First-principles data

NbOF3 (niobium oxide trifluoride) [Cmcm, #63], self-trapped hole (STH)
functional: r2SCAN+rVV10
energy gain upon self-trapping: 0.98 eV
trap level above the valence band edge: 3.43 eV
lattice distortion energy: 2.45 eV
hopping energy barrier E_hop: 0.24 eV